Ru(CO)5 adsorbed on Ru(0001) with an H precoverage of 7.5 nm⁻², 1.59 nm² cell; RPBE//rev-vdW-DF2 (remark: the same calculation in rev-vdW-DF2 missed its lab check on clean surfaces; a ligand is bound by another atom than usual; it may split as it lands); ΔE_ads (negative for stable adsorption): -1.88 eV
CH3CH2I adsorbed on Mo(110) with an F precoverage of 10.7 nm⁻², 1.12 nm² cell; RPBE//rev-vdW-DF2 (remark: the same calculation in rev-vdW-DF2 missed its lab check on clean surfaces; the layer has a lower arrangement that the search missed); ΔE_ads (negative for stable adsorption): -0.06 eV; coverage-induced change in adsorption energy from the clean surface (positive if weaker): 0.50 eV
Ir(acac)3 adsorbed on Ir(111) precovered with 3.1 C2H5 per nm², 1.61 nm² cell, acac: acetylacetonate; optB88-vdW//rev-vdW-DF2 (remark: the same calculation in rev-vdW-DF2 missed its lab check on clean surfaces); ΔE_ads (negative for stable adsorption): -1.55 eV; coverage-induced change in adsorption energy from the clean surface (positive if weaker): 0.67 eV
Co(Me-amd)2 adsorbed on Si-terminated CoSi2(111) precovered with 2.7 N(CH3)2 per nm², 1.49 nm² cell, Me-amd: N,N'-dimethylacetamidinate; rev-vdW-DF2 (remark: this method missed its lab check on clean surfaces; an adsorbed state may be short-lived); ΔE_ads (negative for stable adsorption): -3.06 eV; coverage-induced change in adsorption energy from the clean surface (positive if weaker): 1.04 eV
GaMe3 adsorbed on GaN(0001), with three F for every four top Ga atoms, coverage 0.95 per nm², intact; HSE06-D3//r2SCAN+rVV10 (remark: not checked against measurements; the slab has an unscreened polarization field; at best metastable, as a reacted form is lower in r2SCAN+rVV10; a bond of the surface opens); binding energy to the surface (negative if bound): -2.34 eV
CoCp2 adsorbed on bare monoclinic HfO2(001), coverage 0.95 per nm², intact; ωB97M-V//r2SCAN+rVV10 (remark: not checked against measurements; partly dissociated, with a bond stretched by over 18%; the surface is metastable, as it has a lower form; a bond of the surface opens); binding energy to the surface (negative if bound): -1.09 eV
CO adsorbed on Si(111), with one OH on each top Si atom, coverage 0.87 per nm², intact; r2SCAN+rVV10 (remark: not checked against measurements; an idealized termination); binding energy to the surface (negative if bound): -0.23 eV
SiH3(NEt2) adsorbed on bare monoclinic ZrO2(-111), coverage 0.75 per nm², intact; r2SCAN+rVV10 (remark: not checked against measurements); binding energy to the surface (negative if bound): -1.77 eV
N2O adsorbed on Rh(111) precovered with 9.9 CO per nm², 1.01 nm² cell; rev-vdW-DF2 (remark: this method missed its lab check on clean surfaces); ΔE_ads (negative for stable adsorption): -0.54 eV; coverage-induced change in adsorption energy from the clean surface (positive if weaker): 0.06 eV
SiH3(NMe2) adsorbed on α-quartz SiO2(10-10) with 7.6 vicinal silanols per nm², coverage 0.76 per nm², intact; ωB97M-V//r2SCAN+rVV10 (remark: the same calculation in r2SCAN+rVV10 missed its lab check); binding energy to the surface (negative if bound): -0.71 eV
adsorbed WBr5 on tetragonal WSi2(112) (Si termination, 7.2 H/nm² preadsorbed), 1.24 nm² cell; optB88-vdW//rev-vdW-DF2 (remark: the same calculation in rev-vdW-DF2 missed its lab check on clean surfaces; the layer rearranges into a higher form than its reference, and a lower one may exist); ΔE_ads (negative for stable adsorption): -1.80 eV; coverage-induced change in adsorption energy from the clean surface (positive if weaker): 1.59 eV
WF6 on the fully Ge–H terminated Ge(110) surface, coverage 0.74 per nm², intact; rev-vdW-DF2//r2SCAN+rVV10 (remark: not checked against measurements; the gap nearly closes, so it's sensitive to the cell and method); binding energy to the surface (negative if bound): -0.21 eV
adsorbed SiH3N(CH3)2 on the Si-terminated tetragonal-phase MoSi2(112) slab with a preadsorbed N(CH3)2 coverage of 4.0 nm⁻², 1.24 nm² cell; RPBE//rev-vdW-DF2 (remark: the same calculation in rev-vdW-DF2 missed its lab check on clean surfaces); ΔE_ads (negative for stable adsorption): 0.26 eV
HNMe2 adsorbed on GaAs(100)-(2×2), ending in As-S pairs, coverage 0.78 per nm², intact; RPBE-D3//r2SCAN+rVV10 (remark: not checked against measurements); binding energy to the surface (negative if bound): -0.87 eV